Q: What does r2SCAN+rVV10 give for atomic Br adsorbed on a-Al2O3 with 7.2 OH nm⁻² (adsorbate surface density 0.90 × 10¹⁸ m⁻²) (remark: one small patch, and a learned potential made the glass; the surface is metastable, as it has a lower form)?
A: The shortest Br-O bond length between adsorbate and surface is 2.72 Å and the shortest O-H···Br hydrogen bond length, from surface H to acceptor Br is 2.53 Å.